DFT results

Nb2N (space group Pnnm)
functional: DFT (r2SCAN)
density: 8.22 g/cm3
energy above the convex hull of competing phases: 37 meV atom⁻¹
cohesive energy per atom: 6.90 eV per atom
density of states at the Fermi energy: 0.46 per eV per atom
observed: Nb2N (hexagonal, P63/mmc): density 8.31 g/cm³ (theoretical (X-ray) density)

TaS (space group P-6m2, hexagonal)
functional: rev-vdW-DF2
density: 11.52 g/cm3
energy above the convex hull of competing phases: 190 meV atom⁻¹
density of states at the Fermi energy: 0.63 per eV per atom
observed: TaS (phase not stated): density 9.2 g/cm³

MgSc2S4 (space group P2/m, monoclinic)
functional: r2SCAN+rVV10
density: 2.88 g/cm3
cohesive energy per atom: 5.26 eV per atom

Pd3S8 (space group R-3, rhombohedral)
functional: DFT (r2SCAN)
density: 4.74 g/cm3
energy above the convex hull of competing phases: 57 meV atom⁻¹
cohesive energy per atom: 3.49 eV per atom
density of states at the Fermi energy: 0.39 per eV per atom

rhombohedral BaCeO3 (space group R-3c)
functional: DFT (r2SCAN)
density: 6.30 g/cm3
energy above the convex hull of competing phases: -36 meV atom⁻¹
cohesive energy per atom: 6.33 eV per atom
observed: BaCeO3 (tetragonal): density 6.363 g/cm³

ScSiS (space group P4/nmm, tetragonal)
functional: DFT (r2SCAN)
density: 3.35 g/cm3
cohesive energy per atom: 5.18 eV per atom
density of states at the Fermi energy: 0.285 per eV per atom

Na2Sr2PbO5 (space group C2/m)
functional: DFT (r2SCAN)
density: 5.62 g/cm3
energy above the convex hull of competing phases: 44 meV atom⁻¹
cohesive energy per atom: 4.32 eV per atom

Na5LiO2Se (space group P4/mmm, tetragonal)
functional: DFT (r2SCAN)
density: 2.26 g/cm3
energy above the convex hull of competing phases: 46 meV atom⁻¹
cohesive energy per atom: 3.07 eV per atom

hieratite (K2SiF6)
functional: r2SCAN+rVV10
density: 2.93 g/cm3
energy above the convex hull of competing phases: 5 meV atom⁻¹
cohesive energy per atom: 4.79 eV per atom
observed: density 2.66 g/cm³ (cubic)

Li3Ag3H2 (space group R-3m, rhombohedral)
functional: vdW-DF3-opt2
density: 5.81 g/cm3
energy above the convex hull of competing phases: 44 meV atom⁻¹
density of states at the Fermi energy: 0.15 per eV per atom

Na2SrPb (space group P6_3/mmc, hexagonal)
functional: r2SCAN+rVV10
density: 4.04 g/cm3
energy above the convex hull of competing phases: 66 meV atom⁻¹
cohesive energy per atom: 2.16 eV per atom
density of states at the Fermi energy: 0.02 per eV per atom

Th2N2ClF (space group P4/nmm, tetragonal)
functional: DFT (r2SCAN)
density: 8.51 g/cm3
energy above the convex hull of competing phases: 2 meV atom⁻¹
cohesive energy per atom: 6.73 eV per atom

KLiSeO3 (space group Cmc21)
functional: DFT (r2SCAN)
density: 3.25 g/cm3
cohesive energy per atom: 3.84 eV per atom

Mg6AuGa2 (space group P-62m, hexagonal)
functional: DFT (PBEsol)
density: 4.55 g/cm3
density of states at the Fermi energy: 0.37 per eV per atom

Ni3ZnGaGe (space group P-6m2, hexagonal)
functional: DFT (r2SCAN)
density: 7.71 g/cm3
energy above the convex hull of competing phases: 27 meV atom⁻¹
cohesive energy per atom: 3.98 eV per atom
density of states at the Fermi energy: 0.38 per eV per atom

Ta2BS2 (space group P-3m1, trigonal)
functional: r2SCAN+rVV10
density: 8.77 g/cm3
cohesive energy per atom: 6.89 eV per atom
density of states at the Fermi energy: 0.259 per eV per atom